Simulation summary

Task: estimate the HSE06 ΔSCF on r2SCAN+rVV10 geometries result for a C atom (bonded to 3 H and Si; one of 2 alike) of intact adsorbed SiMe2Cl2 on non-crystalline HfO2 carrying 6.7 OH per nm² of surface (at a coverage of 0.84/nm²) (remark: not checked against measurements; one small patch, and a learned potential made the glass; at best metastable, as a reacted form is lower; a bond of the surface opens).
Answer: core-level C 1s binding-energy shift (relative to C bonded to 3 H and Si in gaseous SiMe2Cl2) -1.55 eV

Task: estimate the PBEsol ΔSCF on r2SCAN+rVV10 geometries result for a C atom (in C12H33HfN4; bonded to 2 H, N and C; C-N 1.45 Å, C-C 1.53 Å; one of 3 alike) of reacted Hf(NEtMe)4 (turned into C12H33HfN4 (with H from the slab, on O)) on (0001) surface of α-quartz (SiO2) with 9.7 geminal silanol groups per nm² (at a coverage of 0.70/nm²) (remark: not checked against measurements; other products may be lower).
Answer: core-level C 1s binding-energy shift (relative to C bonded to 2 H, N and C in gaseous Hf(NEtMe)4) -0.18 eV

Task: estimate the r2SCAN ΔSCF on r2SCAN+rVV10 geometries result for a C atom (in C4H10AlO; bonded to 3 H and Al) of the adsorbed product of the step AlMe2(OiPr) → AlMe(OiPr)* + Me* on bare (0001)-oriented β-Si3N4 surface (at a coverage of 0.67/nm²) (remark: not checked against measurements; the surface is metastable, as it has a lower form; the product may have lower forms).
Answer: core-level C 1s binding-energy shift (relative to C bonded to 3 H and Al in gaseous AlMe2(OiPr)) -0.70 eV, initial-state part of the C 1s shift (relative to C bonded to 3 H and Al in gaseous AlMe2(OiPr)) 0.52 eV and final-state (screening) part of the C 1s shift (relative to C bonded to 3 H and Al in gaseous AlMe2(OiPr)) -1.22 eV

Task: estimate the HSE06 ΔSCF on r2SCAN+rVV10 geometries result for a C atom (bonded to H and 2 C; one of 3 alike) of intact adsorbed pyridine on hydroxylated α-Al2O3(0001), with 5.1 terminal OH and 5.1 bridging OH per nm² (coverage 0.73 per nm²) (remark: not checked against measurements; a bond of the surface opens).
Answer: core-level C 1s binding-energy shift (relative to C bonded to H and 2 C in gaseous pyridine, a mean over 3 such atoms) 0.64 eV